First-principles data

| Crystal | Space group | System | Method | Remark | Result | experiment |
|---|---|---|---|---|---|---|
| (001) Ni6InTe2 surface | I4mm | - | r2SCAN+rVV10 | - | surface energy σ 0.55 J m⁻² | - |
| uranium tetraaluminide | I4/mmm | - | r²SCAN | - | calculated density 5.86 g/cc; formation energy with respect to competing phases 88 meV atom⁻¹; E_coh per atom 4.10 eV per atom; density of states at the Fermi level 0.60 per eV per atom | UAl4 (Imma): density = 6 g/cm³ (293 K) |
| CoIrP | P4/nmm | - | r²SCAN | - | calculated density 12.18 g/cc; formation energy with respect to competing phases 66 meV atom⁻¹; E_coh per atom 5.49 eV per atom; density of states at the Fermi level 0.40 per eV per atom | - |
| BaLuInTe4 | Pnma | - | r2SCAN+rVV10 | - | ΔH_f -1.31 eV per atom | - |
| KZrSe2F | P2_1/m | - | r2SCAN+rVV10 | - | mean atomic volume 24.8 Å³ per atom | - |
| Ge:Ga ([Ga] = 10^20.15 cm⁻³) grown at 900 °C | - | - | r2SCAN | an upper limit | compensating charge density (log10 of the value in cm⁻³) 12 | - |
| ilmenite magnesium metastannate | - | - | r2SCAN+rVV10 | - | calculated density 5.67 g/cc; formation energy with respect to competing phases 5 meV atom⁻¹; E_coh per atom 5.14 eV per atom | - |
| Na16W5Mo3O32 | P-43m | Na(i) | r²SCAN | - | binding energy of an extra sodium atom to the host lattice -1.97 eV; intercalation voltage for one added Na atom -1.97 V; ΔV_rel(Na_i) 20.9 Å³; M_tot(host cell + one Na atom) − M_tot(host cell) 1 Bohr magnetons; initial Na insertion voltage -1.97 V | - |